We ran DFT-r2SCAN on HfFe3B2 (space group P6/mmm) and found that its net spin moment is 0.00 μB/atom.

We ran DFT-r2SCAN on Bi4Ni3Pr3 (space group I-43d, #220) (remark: 4f moments left out) and found that its net spin moment is 0.00 μB/atom.

We ran r2SCAN+rVV10 on AlAs2RbS5 (space group C2, #5) and found that its net spin moment is 0.00 μB/atom.

We ran DFT-r2SCAN on HfPdZn (space group P-62m, #189) and found that its net spin moment is 0.00 μB/atom.

When Cs3TlPb4 (space group Cmcm) is calculated with DFT-r2SCAN, the net spin moment is 0.00 μB/atom.

We ran PBE+U on CuCo3Ru4O12 (space group Im-3) and found that its net spin moment is 0.00 μB/atom.

When KLiSe (space group P4/nmm, #129) is calculated with DFT-r2SCAN, the net spin moment is 0.00 μB/atom.

We ran DFT-r2SCAN on F6MnOs (space group R-3, #148) and found that its net spin moment is 0.38 μB/atom.

When BaN5Pa2Ti (space group Immm, #71) is calculated with DFT-HSE06, the net spin moment is 0.03 μB/atom.

When ordered W0.5Mo0.5O3 (space group P21, #4) is calculated with r2SCAN+U, the net spin moment is 0.00 μB/atom.

We ran DFT-r2SCAN on FeMnV2 (space group Fm-3m, #225) and found that its net spin moment is 0.25 μB/atom.

We ran r2SCAN+rVV10 on Cs4Fe2O3S2 (space group P-3m1) and found that its net spin moment is 0.00 μB/atom.

When Ni8Sn (space group I4/mmm, #139) is calculated with DFT-r2SCAN, the net spin moment is 0.47 μB/atom.

When LiMn2NSn (space group P4/mmm, #123) is calculated with DFT-PBE, the net spin moment is 0.00 μB/atom.

We ran r2SCAN+rVV10 on F3LiSn (space group R3m, #160) and found that its net spin moment is 0.00 μB/atom.

When In2LiO6Sb (space group Pmn21, #31) is calculated with DFT-r2SCAN, the net spin moment is 0.00 μB/atom.

When PaRh2U (space group F-43m, #216) is calculated with DFT-r2SCAN, the net spin moment is 0.30 μB/atom.

When C4SScY2 (space group Immm, #71) is calculated with DFT-r2SCAN, the net spin moment is 0.00 μB/atom.

When CoS4V2 (space group Fd-3m, #227) is calculated with DFT-r2SCAN, the net spin moment is 0.14 μB/atom.

We ran DFT-PBE on Ba2O3SSi (space group Cmc21, #36) and found that its net spin moment is 0.00 μB/atom.

When InTaO4 (space group C2/c) is calculated with DFT-r2SCAN, the net spin moment is 0.00 μB/atom.

When P2PdRb2 (space group Cmcm, #63) is calculated with DFT-PBE, the net spin moment is 0.00 μB/atom.

When BrF5Mo2 (space group I41md, #109) is calculated with r2SCAN+U, the net spin moment is 0.00 μB/atom.

We ran DFT-r2SCAN on cadmium metatantalate (CdTa2O6) (space group P-31m, #162) and found that its net spin moment is 0.00 μB/atom.

We ran DFT-r2SCAN on MnP-type PdSi (space group Pnma) and found that its net spin moment is 0.00 μB/atom.

When BeNi8Si4Th (space group Ima2, #46) is calculated with DFT-r2SCAN, the net spin moment is 0.00 μB/atom.

We ran r2SCAN+rVV10 on AlCrO3 (space group R-3, #148) and found that its net spin moment is 0.00 μB/atom.

We ran r2SCAN+U on Cr3Fe2O8 (space group P4332, #212) (remark: the magnetic order is undecided) and found that its net spin moment is 0.15 μB/atom.

We ran r2SCAN+D4 on ILaTe (space group Pnma, #62) and found that its net spin moment is 0.00 μB/atom.

We ran r2SCAN+U on Co2KO5Y (space group P2/c, #13) and found that its net spin moment is 0.00 μB/atom.

When Zr4Ge3As (space group Pm-3m) is calculated with DFT-PBE, the net spin moment is 0.00 μB/atom.

When C2NiY (space group Cc, #9) is calculated with DFT-r2SCAN, the net spin moment is 0.00 μB/atom.